Computed values

crystal	space group	system	method	result	measured
CsNaTiO3	Cmcm	native O interstitial	r2SCAN with HSE06 band edges	unpaired electrons (charge +1) 1; unpaired electrons (charge 0) 0.00; unpaired electrons (charge -1) 1; unpaired electrons (charge -2) 0.00	-
KZnAs (11-24)	P6_3/mmc	outermost layer KZnAs, subsurface KZnAs, from the bulk band edges	r2SCAN+rVV10	ionization potential 3.56 eV	-
MnP-type NiSi	-	-	r²SCAN	formation energy -0.47 eV per atom	formation enthalpy -20.6 kcal/mol (298 K)
LaRhIn5 (100)	P4/mmm	outermost layer LaRhIn2, subsurface 3 In	r²SCAN	work function 3.75 eV	-